Task: estimate the GGA-PBE result for YNiCo (Imma).
Answer: electronic density of states near the Fermi level (within about 0.4 eV) 0.956 states/eV per atom, near-EF spin polarization -36.60 % and highest spin moment of any atom 0.901 Bohr magnetons